Calculated properties

* HfPt2S6 (space group C2/m), sheet, 2 monolayers: DFT-PBE electron affinity 4.91 eV
* CdSnPSb (space group R3m), selenium-for-phosphorus substitution (Se_P), 1 of 7 replaced: DFT (r2SCAN) (remark: doubtful: it includes the strain energy of another functional's geometry) energy of substitution -0.86 eV
* LiBeIrCu (space group F-43m), platinum-for-copper substitution (Pt_Cu), 1 of 8 replaced: RPBE density of states within about 0.4 eV of the Fermi energy 0.294 states/eV per atom
* Fe4Co (space group R-3m), (10-11) slab, 4.2 Å thick film: DFT-PBE (remark: doubtful: it includes the strain energy of another functional's geometry) surface energy per unit area 3.49 J/m2
* Sr3CrN3 (space group P63/m), (0001) slab, 10.4 Å thick film: DFT (r2SCAN) ⟨d_NN⟩ 2.111 Å, film thickness t from the outermost nuclear positions 7.796 Å, minimum distance between any two atoms 1.728 Å
* IrO2 (space group Pa-3), iron-for-iridium substitution (Fe_Ir), 1 of 8 replaced: RPBE (remark: doubtful: it includes the strain energy of another functional's geometry) energy of substitution -1.09 eV
* PtSn4 (space group Ccce), (0 0 1) slab, 6.4 Å thick film: DFT-PBEsol surface energy per unit area 0.77 J/m2
* orthorhombic tridymite (SiO2) (space group C2221), (1 1 0) slab, 13.2 Å thick film: HSE06@PBE valence band maximum below the vacuum level 7.89 eV [experiment: SiO2 (amorphous): ionisation energy 9.4 eV]
* Re7B3 (space group P63mc), sulfur-for-boron substitution (S_B), 8.33% S-doped: DFT-PBE density of states within about 0.4 eV of the Fermi energy 0.557 states/eV per atom
* Hg3S2Te (space group P3m1), (11-20) surface, 8.8 Å film: PBE+D3(BJ) electron affinity 4.52 eV
* alpha-Na2MoO4, neutral vacancy on the molybdenum sublattice (V_Mo), 28-atom cell, μ_i = μ_i(pure element): DFT (r2SCAN) formation enthalpy 17.38 eV
* Zr2Fe (space group I4/mcm), neutral iron interstitial (Fe_i), supercell size: 24 atoms, chemical potential limit: Fe-rich: DFT-PBE (remark: doubtful: it includes the strain energy of another functional's geometry) formation enthalpy 1.37 eV
* Zr2Se3S, sheet: DFT-PBE ⟨d_NN⟩ 2.650 Å, height difference Δz between the highest and lowest atoms 3.209 Å, lattice parameter a 7.539 Å, S–neighbour distance averaged over the 3 closest atoms 2.579 Å, Se–neighbour distance averaged over the 3 closest atoms 2.704 Å
* GeSb2SeTe3, sheet: DFT-PBEsol (remark: doubtful) valence band maximum below the vacuum level 5.70 eV
* MgC2 (space group I4/mmm), (0 0 1) slab, 11.3 Å thick film: HSE06@PBE valence band maximum below the vacuum level 7.65 eV
* WMoCSi (space group P3m1): revTPSS density of states within about 0.4 eV of the Fermi energy 0.436 states/eV per atom